Calculated properties

rhombohedral Ti6GaC (R-3) was studied in PBEsol, where its C33 equals 242.4 GPa, its C44 equals 54.99 GPa, its Poisson's ratio from the Hill-averaged bulk and shear moduli equals 0.306, its polycrystalline P-wave velocity equals 6.332 km/s, its aggregate shear-wave velocity VS equals 3.347 km/s and its Debye temperature (elastic) equals 450.6 K.

trigonal TiNb2AlC2 (P3m1) was studied in PBEsol, where its C33 equals 323.8 GPa, its C44 equals 152.8 GPa, its Poisson's ratio from the Hill-averaged bulk and shear moduli equals 0.218, its polycrystalline P-wave velocity equals 7.885 km/s, its aggregate shear-wave velocity VS equals 4.737 km/s and its Debye temperature (elastic) equals 664.6 K.

Within PBEsol, SrMgPt2Sn (I-4m2) is found to have a C33 of 148.9 GPa, a C44 of 28.68 GPa, an intraband plasma frequency ωp (isotropic average) of 5.072 eV, a free-carrier plasma energy in the ab plane of 5.288 eV, an unscreened plasma frequency along c of 4.610 eV and a ⟨ρλ⟩ (orientational average) of 13.84 10⁻¹⁶ Ω m².

Within PBEsol, tetragonal CaTa2O6 (P4/mmm) is found to have a C33 of 469.0 GPa, a C44 of 53.99 GPa, a Poisson's ratio from the Hill-averaged bulk and shear moduli of 0.303, a polycrystalline P-wave velocity of 7.025 km/s, an aggregate shear-wave velocity VS of 3.737 km/s and a Debye temperature (elastic) of 523.8 K.

rhombohedral Na2SiSO6 (R3) was studied in PBEsol, where its C33 equals 157.2 GPa, its C44 equals 40.74 GPa, its Poisson's ratio from the Hill-averaged bulk and shear moduli equals 0.245, its polycrystalline P-wave velocity equals 7.810 km/s, its aggregate shear-wave velocity VS equals 4.536 km/s and its Debye temperature (elastic) equals 699.2 K.

Within r²SCAN, hexagonal ScVB4 (P6/mmm) is found to have a C33 of 439.8 GPa, a C44 of 238.5 GPa, a Poisson's ratio from the Hill-averaged bulk and shear moduli of 0.118, a polycrystalline P-wave velocity of 11.38 km/s, an aggregate shear-wave velocity VS of 7.489 km/s and a Debye temperature (elastic) of 1183 K.

trigonal Pt2SSe2Te (P3m1) was studied in rVV10, where its C33 equals 41.93 GPa, its C44 equals 12.32 GPa and its Poisson's ratio from the Hill-averaged bulk and shear moduli equals 0.300.

Within PBEsol, hexagonal SrMg3Cu2 (P6/mmm) is found to have a C33 of 89.62 GPa, a C44 of 29.34 GPa, an intraband plasma frequency ωp (isotropic average) of 5.887 eV, a free-carrier plasma energy in the ab plane of 5.154 eV, an unscreened plasma frequency along c of 7.131 eV and a ⟨ρλ⟩ (orientational average) of 11.15 10⁻¹⁶ Ω m².

trigonal TiHg2Cu3 (P-3m1) was studied in PBEsol, where its C33 equals 205.8 GPa, its C44 equals 25.41 GPa, its Poisson's ratio from the Hill-averaged bulk and shear moduli equals 0.405, its polycrystalline P-wave velocity equals 3.720 km/s, its aggregate shear-wave velocity VS equals 1.488 km/s and its Debye temperature (elastic) equals 203.7 K.

Within HSE06, rhombohedral Ba2Mg3Al (R-3m) is found to have a C33 of 46.17 GPa, a C44 of 16.15 GPa, a Poisson's ratio from the Hill-averaged bulk and shear moduli of 0.245, a polycrystalline P-wave velocity of 3.792 km/s, an aggregate shear-wave velocity VS of 2.202 km/s and a Debye temperature (elastic) of 229.6 K.

hexagonal MgTi4AlC2 (P-6m2) was studied in PBEsol, where its C33 equals 225.4 GPa, its C44 equals 10.73 GPa and its Poisson's ratio from the Hill-averaged bulk and shear moduli equals 0.336.

tetragonal IrGaO4 (I4_1md) was studied in PBEsol, where its C33 equals 457.0 GPa, its C44 equals 108.2 GPa, its Poisson's ratio from the Hill-averaged bulk and shear moduli equals 0.319, its polycrystalline P-wave velocity equals 6.513 km/s, its aggregate shear-wave velocity VS equals 3.361 km/s and its Debye temperature (elastic) equals 515.4 K.